Task: estimate the HSE06 hybrid DFT result for the (021) surface of BaRh2Si9 (space group C2/c) (ending in Ba (out of BaRh) over Si, Rh (out of BaRh) and Si, from the bulk band edges).
Answer: electron affinity 2.81 eV

Q: What does HSE06 hybrid DFT give for the (001) surface of BaSr2ZnO4 (space group Cmcm) (ending in half a plane of BaZnO over O, from the bulk band edges)?
A: The electron affinity is 0.62 eV.